Calculated properties

| crystal | space group | theory | net spin moment [μB per atom] |
|---|---|---|---|
| Ga1 Nb1 Pt1 | F-43m | hybrid DFT (HSE06) | 0.00 |